Calculated properties

compound & symmetry & method & net moment [μB/atom] \\
\hline
LiNiPtGa$_4$ & P4/mmm, No. 123 & GGA-PBE & 0.00 \\
Rb$_2$Mo$_7$O$_{22}$ & P1, No. 1 & r²SCAN & 0.00 \\